Calculated properties

compound & system & functional & remark & log10 of the net rate per site in s⁻¹ at 150 °C, ignoring competing reactions & log10 of the net rate per site in s⁻¹ at 250 °C, ignoring competing reactions & log10 of the net rate per site in s⁻¹ at 350 °C, ignoring competing reactions & log10 of the net rate per site in s⁻¹ at 450 °C, ignoring competing reactions \\
\hline
methylated a-SiO$_2$ slab modeling SiOCH, bearing 2.8 Si-CH$_3$ groups and 1.4 OH groups per nm² & reaction OH* + BuPO3H2 → O2P(OH)Bu* + H2O (BuPO3H2 = butylphosphonic acid), lateral cell area 1.45 nm², under 10 Pa of gas & transition-state theory on optB88-vdW//r2SCAN+rVV10 & r2SCAN+rVV10 missed its lab check on sticking probabilities; one patch of a glass that a learned potential made; the slab may have a lower form & 1.4 & 1.1 & 0.4 & -0.2 \\